We ran rev-vdW-DF2 on CH3CH2O adsorbed on the Rh(111) surface with 1.9 preadsorbed Cp ligands per nm² (periodic surface cell of 1.57 square nanometres) and found that its d_min(O–Rh), adsorbate O to surface Rh is 2.15 Å, its maximum C-H bond length within the adsorbate is 1.11 Å, its adsorbate C–C bond length is 1.52 Å and its C-O bond length of the adsorbed species is 1.43 Å.